Simulation summary

Compound  Space group  Case  Method  Remark  Result
tetragonal BMgPtRh₂  P4/mmm  substitutional P impurity at the B site, 1-in-8 replacement  r2SCAN meta-GGA  -  lattice constant a 4.124 Å; lattice constant c 4.154 Å; mean distance from the doped site to its 6 nearest neighbours 2.162 Å; change in volume per atom 2.615 %
tetragonal AgAuCuPd  P4mm  substitutional Zn impurity at the Au site, 1-in-8 replacement  r2SCAN meta-GGA  -  lattice constant a 2.872 Å; lattice constant c 7.363 Å; mean distance from the doped site to its 12 nearest neighbours 2.780 Å; change in volume per atom -0.825 %
NiSnBi  R-3m  -  r2SCAN meta-GGA  -  lattice constant a 4.245 Å; lattice constant c 26.88 Å; density 9.176 g/cm³; mean distance to the nearest neighbour 2.636 Å; shortest distance between two atoms 2.565 Å
monoclinic Pb₄S₅Sn  C2/m  substitutional P impurity at the S site (next to 5 Pb and 1 Sn), 1-in-15 replacement  r2SCAN meta-GGA  -  lattice constant a 13.89 Å; lattice constant b 4.192 Å; lattice constant c 10.27 Å; mean distance from the doped site to its 6 nearest neighbours 2.887 Å; change in volume per atom -1.124 %
orthorhombic Cr₃Ni₅  Cmmm  -  r2SCAN meta-GGA  doubtful  lattice constant a 7.116 Å; lattice constant b 7.226 Å; lattice constant c 3.535 Å
tetragonal CuHfSn  P4/nmm  -  DFT (PBEsol)  -  lattice constant a 3.967 Å; lattice constant c 6.936 Å
tetragonal Cu₂InRh  P4/mmm  substitutional Hg impurity at the In site, 1-in-8 replacement  r2SCAN meta-GGA  -  lattice constant a 3.803 Å; lattice constant c 3.927 Å; mean distance from the doped site to its 12 nearest neighbours 2.726 Å; change in volume per atom 0.063 %
TiV2MoN4  P3m1  W substituting for Mo, 1 in 4  r2SCAN meta-GGA  -  lattice constant a 2.809 Å; lattice constant c 10.79 Å; mean distance from the doped site to its 6 nearest neighbours 2.123 Å; change in volume per atom 0.131 %